Simulation summary

rev-vdW-DF2 gives adsorbed 1,5-cyclooctadiene on Rh(100) (cod: 1,5-cyclooctadiene) an adsorption zero-point energy difference, adsorbed minus free state of -0.11 eV, an adsorbate net charge from Bader charge analysis of -0.15 e, an adsorption-induced work function change at a coverage of one adsorbate per 1.16 nm² of -0.96 eV and an ω$_{max}$ of the adsorbate (harmonic) of 2964 cm^-1.